DFT-r2SCAN run on Cd4Te3Se in Pmm2, (010) surface finished: surface energy per unit area = 0.28 J/m²
r2SCAN+rVV10 run on monoclinic TaCoO₄ in C2/m, without spin polarization finished: atomic volume = 11.6 A^3/atom